Calculations on a (100) slab of Cu₅GaAl₂ (space group I4/mmm) (slab thickness = 6.3 Å) with HSE (remark: doubtful: it includes the strain energy of another functional's geometry) yield a surface formation energy of 1.11 J/m2.

With HSE, we obtain for the (11-20) surface of Ir2Cu3Al3 (space group P3m1) (6.2 Å film) a density of electronic states g(E) within roughly 0.2 eV on either side of the Fermi level of 0.338 states/eV per atom.

With r²SCAN, we obtain for ScZrTaO6 (space group P42nm) a V/N of 12.2 Å^3/atom.

Calculations on a (101) slab of HgS (space group P4₂/mnm) (slab thickness = 14.4 Å) with HSE (remark: doubtful: it includes the strain energy of another functional's geometry) yield a surface formation energy of 0.06 J/m2.

Calculations on Cr substituting for V (next to 4 Ti and 4 V) in TiV2Ir (space group F-43m) (1 in 16) with r²SCAN+rVV10 yield a substitutional energy of 0.26 eV.

With HSE, we obtain for MnAl₅ (space group P2₁/m) a density of electronic states g(E) within roughly 0.4 eV on either side of the Fermi level of 0.339 states/eV per atom.

Calculations on a neutral Pb_Se center (next to 3 Pb) in a sheet of PbSnSe₂ (36-site supercell, all Δμ = 0 relative to the elemental phases) with SevenNet-0 (machine-learned potential) (remark: doubtful: it includes the strain energy of another functional's geometry) yield a ΔE_f of 2.22 eV.

With GGA-PBEsol, we obtain for a neutral Si_Pt center (site 2 of 3) in Ca₂ScPt₄Si₃ (space group C222) (30 atoms per supercell) a mean radial shift ⟨Δr⟩ of the defect's first neighbours (negative if inward) of 0.024 angstrom and a max. displacement of host atoms of 0.036 angstrom.

With r²SCAN+D3(BJ), we obtain for a (101) slab of Ti₅Rh₄Pt (space group P4/mmm) (slab thickness = 11.4 Å) (remark: doubtful: it includes the strain energy of another functional's geometry) a surface formation energy of 2.73 J/m2.

Calculations on a (10-10) slab of Ta₂MoN₃ (space group P-62m) (slab thickness = 13.4 Å) with HSEsol yield a calculated band-gap energy of 0.00 eV.

With SOGGA, we obtain for a (101) slab of CoSn₄ (space group P4/nbm) (slab thickness = 8.3 Å) (remark: doubtful: it includes the strain energy of another functional's geometry) a surface formation energy of 0.85 J/m2.

With HSE, we obtain for a neutral F vacancy (next to 1 Al) in Ag2CoAlF7 (space group Imma) (44-atom cell) a calculated width of the largest electronic gap close to E_F of 1.343 eV, a calculated E_gap (HOMO-LUMO) of 0.829 eV, a net spin magnetization integrated over the cell of 13 μB and a maximum spin magnetic moment on a single atom of 2.728 μB.